r2SCAN run on Pd3Mn (I4/mmm) finished: magnetization M = 0.00 μB/atom
r2SCAN run on Zn2Rh3Cr (Cmmm) finished: magnetization M = 0.00 μB/atom
r2SCAN run on AlY2Si (Pmc21) finished: magnetization M = 0.00 μB/atom
r²SCAN+U run on TiCu3Cl2F6 (P-1) finished: magnetization M = 0.00 μB/atom
r²SCAN+rVV10 run on TiMnFr2S4 (Fddd) finished: magnetization M = 0.00 μB/atom
r2SCAN run on CuPdZr2 (Amm2) finished: magnetization M = 0.00 μB/atom
r²SCAN+U+rVV10 run on NiPd(NH3)4(C2O4)2·4H2O (I222) finished: magnetization M = 0.05 μB/atom
r²SCAN+U run on TiMg30SrO32 (P4/mmm) finished: magnetization M = 0.03 μB/atom